Computed values

| formula | symmetry | case | functional | remark | ⁵⁹Co Fermi contact coupling constant [MHz] | axial part (A∥ − A_iso)/2 of the ⁵⁹Co hyperfine coupling [MHz] |
|---|---|---|---|---|---|---|
| diamond-cubic germanium | - | cobalt interstitial, at the measured lattice, charge +1, spin 1, about Td symmetry, nucleus: Co with 10 Ge at 2.52 to 2.85 Å, part of the defect and with the most spin | r²SCAN on HSE06 geometries | transition-metal guests' couplings missed their lab check; the orbital term is left out, and may be large; in a test radical the isotropic part was over 25% off the all-electron value | -73.9 | 0.00 |
| zinc-blende gallium(III) arsenide | - | cobalt interstitial, charge +1, spin 1, about Td symmetry, nucleus: Co with 4 Ga at 2.57 Å and 6 As at 2.83 Å, part of the defect and with the most spin | PBEsol on HSE06 geometries | transition-metal guests' couplings missed their lab check; the orbital term is left out, and may be large | -107 | 0.00 |
| 3C-SiC | F-43m | Co on Si's site, 3C polytype, charge -2, spin 3/2, about Td symmetry, nucleus: Co with 4 C at 2.02 Å, part of the defect and with the most spin | PBEsol on HSE06 geometries | transition-metal guests' couplings missed their lab check; the orbital term is left out, and may be large | -37.3 | 0.00 |
| argutite (germanium oxide) | - | cobalt replacing germanium, charge -2, spin 3/2, about D2h symmetry, nucleus: Co with 6 O at 2.01 Å, part of the defect and with the most spin | HSE06 hybrid DFT | transition-metal guests' couplings missed their lab check; the orbital term is left out, and may be large | -171 | -32.8 |
| anatase (titania) | - | cobalt replacing titanium, charge -1, spin 2, about Cs symmetry, nucleus: Co with 6 O at 1.88 to 2.09 Å, part of the defect and with the most spin | r²SCAN on HSE06 geometries | transition-metal guests' couplings missed their lab check; the orbital term is left out, and may be large; in a test radical the isotropic part was over 25% off the all-electron value | -137 | 42.1 |